BiSnCu in I4mm, #107 by N12-SX -> density of states within about 0.2 eV of the Fermi level 0.321 states/eV per atom
Al₃CuSc₂ in P3m1, #156, on the lattice of Sc2CuGa3 by r2SCAN -> density of states within about 0.2 eV of the Fermi level 0.361 states/eV per atom, shear modulus (Hill average) 68.98 GPa, Young's modulus (Hill average) 169.0 GPa, elastic constant C11 216.2 GPa, elastic constant C12 86.58 GPa, elastic constant C13 60.46 GPa
Al₂Ga₂N₃Sb in Cm, #8 by r2SCAN -> density of states within about 0.2 eV of the Fermi level 0.160 states/eV per atom
Ni₂PtCo₃W₂ in Pmm2, #25, -0.75% uniaxial strain along [001] by N12 -> density of states within about 0.2 eV of the Fermi level 0.808 states/eV per atom, energy relative to the unstrained cell 0.602 meV/atom, uniaxial stress, positive in tension -1.825 GPa
LaAg6Si2 in P4/mmm by LDA -> density of states within about 0.2 eV of the Fermi level 0.394 states/eV per atom
PtPd₂Yb in P4/mmm, #123, -0.8% biaxial strain in the (001) plane by SCAN+rVV10 -> density of states within about 0.2 eV of the Fermi level 0.896 states/eV per atom, mean Fermi velocity 3.711 10⁵ m/s, energy relative to the unstrained cell 0.996 meV/atom, mean in-plane stress, positive in tension -1.626 GPa
TaMoAsP in Imm2, -0.75% uniaxial strain along [100] by r2SCAN -> density of states within about 0.2 eV of the Fermi level 0.360 states/eV per atom, mean Fermi velocity 5.005 10⁵ m/s, energy relative to the unstrained cell 0.854 meV/atom, uniaxial stress, positive in tension -2.248 GPa
Ga₄CoSc₅ in P4/mmm, #123, -3% biaxial strain in the (001) plane by LDA -> density of states within about 0.2 eV of the Fermi level 0.527 states/eV per atom, spin polarisation near the Fermi level 2.07 %, largest spin moment on one atom 0.471 μB
V3HfCN3 in P4/mmm, on the lattice of Ti3HfCN3 by rVV10 (remark: doubtful) -> density of states within about 0.2 eV of the Fermi level 0.883 states/eV per atom, spin polarisation near the Fermi level -1.11 %, largest spin moment on one atom 1.236 μB
Ni₂PdCo₅ in R3m, #160 by r2SCAN -> density of states within about 0.2 eV of the Fermi level 0.894 states/eV per atom, spin polarisation near the Fermi level -68.61 %, largest spin moment on one atom 2.003 μB
AlCu₃Pt₄ in I4/mmm, #139, +2% biaxial strain in the (001) plane by OFR2 -> density of states within about 0.2 eV of the Fermi level 0.358 states/eV per atom
Ta₃V₂TiGe₃ in Amm2, #38, +4.5% shear strain between [001] and [100] by r2SCAN -> density of states within about 0.2 eV of the Fermi level 0.498 states/eV per atom, spin polarisation near the Fermi level 45.39 %, largest spin moment on one atom 1.328 μB
Mn₂P in P6₃/mmc, #194 by PBEsol (remark: doubtful: it relaxed to a cell whose proportions differ from the given one's by over 8%) -> density of states within about 0.2 eV of the Fermi level 0.843 states/eV per atom, shear modulus (Hill average) 119.3 GPa, Young's modulus (Hill average) 306.2 GPa, elastic constant C11 340.9 GPa, elastic constant C12 95.21 GPa, elastic constant C13 232.8 GPa
ordered Ta₃Ga₀.₅Al₀.₅ in P6̄m2, #187 by r2SCAN -> density of states within about 0.2 eV of the Fermi level 1.252 states/eV per atom
Fe2Pt2PdMn2Ni in C2/m by LDA -> density of states within about 0.2 eV of the Fermi level 1.222 states/eV per atom, spin polarisation near the Fermi level -50.30 %, largest spin moment on one atom 3.335 μB
TiHfSSe₃ in Pm, #6 by TM -> density of states within about 0.2 eV of the Fermi level 0.090 states/eV per atom
Pd₄Ge in P4/nbm, #125, on the lattice of Au4Ge by PBEsol+SOC (remark: doubtful) -> density of states within about 0.2 eV of the Fermi level 0.566 states/eV per atom
AgKCl₃ in R3̄c, #167, -0.8% biaxial strain in the (0001) plane by LDA -> density of states within about 0.2 eV of the Fermi level 0.275 states/eV per atom, energy relative to the unstrained cell 0.484 meV/atom, mean in-plane stress, positive in tension -0.419 GPa
CuPt₂Ta in P4/mmm, #123 by PBEsol+SOC -> density of states within about 0.2 eV of the Fermi level 0.582 states/eV per atom, mean Fermi velocity 4.691 10⁵ m/s
Zr4MoN4 in I4/m, +1.5% biaxial strain in the (001) plane, other dimensions held by LDA -> density of states within about 0.2 eV of the Fermi level 0.286 states/eV per atom
Al₅CoCu₄ in P4/mmm, #123 by r2SCAN -> density of states within about 0.2 eV of the Fermi level 0.195 states/eV per atom, spin polarisation near the Fermi level 5.50 %, largest spin moment on one atom 0.919 μB
Pt₃Nb in I4/mmm, #139, +2.4% biaxial strain in the (001) plane by vdW-DF3-opt1 (remark: doubtful: the average over energy may be far from the value at the Fermi level itself, and can even change the other way) -> density of states within about 0.2 eV of the Fermi level 0.497 states/eV per atom
CoTa₇ in Pm3̄, #200 by mBEEF -> density of states within about 0.2 eV of the Fermi level 0.938 states/eV per atom
PbIn₂C in P6₃/mmc, #194 by BEEF-vdW -> density of states within about 0.2 eV of the Fermi level 0.351 states/eV per atom